hexagonal SnTi$_{2}$N (space group No. 194) by the RPA on formation and cohesion (on r²SCAN's orbitals) → cohesive energy by the RPA 5.42 eV per atom
orthorhombic Hf$_{2}$Ca$_{3}$O$_{7}$ (space group No. 68) by r²SCAN → energy of formation -3.5 eV per atom
BaMg2O3 (space group P-3m1) by r²SCAN → density 5.09 g/cm³, energy above competing phases 331 meV/atom, cohesive energy 4.90 eV/atom
Ti5NbFe4 (space group P4/mmm) by r²SCAN → volume 14 Å³ per atom
Hf2Fe3Si (space group P63/mmc) by r²SCAN → largest atomic moment 2.09 μB, magnetisation 0.61 T, size of the spin polarisation at Fermi level 15 %, lead of parallel spins over the best other order 10 meV per magnetic atom
triclinic Ni$_{4}$Bi$_{3}$LaO$_{12}$ (space group No. 1) by r²SCAN+DMFT at 600 K, paramagnetic → largest instantaneous local moment along one axis by DMFT 1.88 μB, paramagnet's largest lasting local moment along one axis by DMFT 1.80 μB
NiPtF6 (space group R-3) by r²SCAN+U → net moment 0.2 μB per atom [experiment: saturation moment per atom = 0.136 μB (LiSbF6 type, 4.2 K, magnetization vs 1/H)]
rhombohedral Al$_{4}$CdSb$_{4}$S (space group No. 160) by r²SCAN+rVV10 → energy of formation -0.4 eV per atom
tetragonal Co$_{5}$Fe$_{2}$Si (space group No. 123) by r²SCAN → bulk modulus 204 GPa
hexagonal titanium monosulphide (space group No. 187), (20$\bar{2}$1) slab by r²SCAN → surface energy 1.7 J/m²
rhombohedral TiHf$_{3}$C$_{4}$ (space group No. 166) by r²SCAN → volume 12 Å³ per atom
tetragonal Rh$_{5}$FeSc$_{2}$B$_{2}$ (space group No. 127) by r²SCAN → energy of formation -0.8 eV per atom
triclinic V$_{4}$ZnCu$_{3}$O$_{14}$ (space group No. 1) by r²SCAN+U (remark: not an altermagnet) → spin polarisation of a current along its best direction 0.00 %, largest altermagnetic splitting 0.00 eV, mean altermagnetic splitting 0.000 eV
ZrTaP (space group Pnma), (103) surface by r²SCAN+rVV10 → work function 4.3 eV
NiAs-type baria (space group No. 194) by r²SCAN+rVV10 → density 6.30 g/cm³, energy above competing phases 9 meV/atom, cohesive energy 5.36 eV/atom [experiment: BaO (Fm-3m): cohesive energy = 984 kJ/mol (heats of formation); BaO (rock salt, Fm-3m): density = 5.992 g/cm³ (298 K, X-ray density)]
orthorhombic MoWO$_{4}$ (space group No. 65) by r²SCAN+U → net moment 0.7 μB per atom